Computed values

Q: What does DFT-HSE06 give for Cu_i in GaP (charge +1)?
A: The isotropic on-site force constant of Cu is 2.9 eV/Å².

Task: estimate the DFT-HSE06 result for Cu_i in 4H-SiC (P63mc) (4H polytype, charge +1) (remark: from a small supercell, whose images affect the defect strongly).
Answer: isotropic on-site force constant of Cu 15.7 eV/Å²